{"formula": "Bi3Pd2", "sg": "P6_3/mmc", "xc": "r²SCAN", "bulk elastic modulus [GPa]": 88}